According to optB86b-vdW, 1T-zirconium disulfide (P-3m1, trigonal) has a volume of 22.4 Å³ per atom.
According to r²SCAN, ordered AgIn0.5Ga0.5Te2 (I-4, tetragonal) has an energy of the cheapest swap of two unlike atoms of 0.04 eV.